Computed values

Compound  Symmetry  Case  Functional  Remark  Result
Cu4 Y1 Zn2  #139  -  hybrid DFT (HSE06)  -  density of states within about 0.2 eV of the Fermi level 0.398 states/eV per atom
Ag1 Au1 Ca1 In1  #216  (110) facet, 7.3 Å thick film  SG4  doubtful  density of states within about 0.2 eV of the Fermi level 0.383 states/eV per atom
O2 Zr3  #167  -  MS-PBEl  -  density of states within about 0.2 eV of the Fermi level 0.207 states/eV per atom
Hf2 Mg1 Ni2  -  (100)-oriented film, thickness: approx. 7 Å, indexing: ordered cell, substitution: Ti for outermost Hf  rev-vdW-DF2  -  density of states within about 0.2 eV of the Fermi level 1.030 states/eV per atom; spin polarisation near the Fermi level 4.41 %; largest spin moment on one atom 0.111 μB
Sb2 Zn1 Zr6  #189  (10$\bar{1}$0) facet, 19.8 Å thick film  DFT (r2SCAN)  -  density of states within about 0.2 eV of the Fermi level 0.796 states/eV per atom
Hf3 S2 Se1 Te3  #146  2D slab, 2L  rev-vdW-DF2  -  density of states within about 0.2 eV of the Fermi level 0.207 states/eV per atom
Lu1 Po1  #225  -  hybrid DFT (HSE06)  -  density of states within about 0.2 eV of the Fermi level 0.598 states/eV per atom; mean Fermi velocity 7.860 10⁵ m/s
B1 Nb1 V1  #139  (001) facet, 6.5 Å thick film  hybrid DFT (HSE06)  -  density of states within about 0.2 eV of the Fermi level 0.581 states/eV per atom
Al1 Ga2 Ru3  #65  -  DFT (PBEsol)  -  density of states within about 0.2 eV of the Fermi level 0.839 states/eV per atom; shear modulus (Hill average) 108.8 GPa; Young's modulus (Hill average) 281.3 GPa; Poisson's ratio (Hill average) 0.293; longitudinal speed of sound in a polycrystal 6.164 km/s; transverse speed of sound in a polycrystal 3.334 km/s
Co1 Te2  #12  (100) facet, 9.6 Å thick film  DFT (PBEsol)  -  density of states within about 0.2 eV of the Fermi level 0.613 states/eV per atom
Sc3Ga  Pm-3m  -  hybrid DFT (HSE06)  -  density of states within about 0.2 eV of the Fermi level 1.290 states/eV per atom; mean Fermi velocity 2.905 10⁵ m/s
Al2 Ca1 Cu2  #129  (100) facet, 6.2 Å thick film  AM05  doubtful  density of states within about 0.2 eV of the Fermi level 0.470 states/eV per atom
Cu2 Ga1 Y2  #15  (100) facet, 9.1 Å thick film  DFT (PBEsol)  -  density of states within about 0.2 eV of the Fermi level 0.887 states/eV per atom
AgCu7  -  (100) film, about 7 Å thick, with Rh for the outermost Ag  mBEEF  -  density of states within about 0.2 eV of the Fermi level 0.340 states/eV per atom
Al5 Au1 Ir1 La1  #44  (100) facet, 10.3 Å thick film  BLYP  -  density of states within about 0.2 eV of the Fermi level 0.461 states/eV per atom
Au1 In1 Pd2 Sn2  #164  (11$\bar{2}$0) facet, 6.8 Å thick film  DFT (PBEsol)  -  density of states within about 0.2 eV of the Fermi level 0.357 states/eV per atom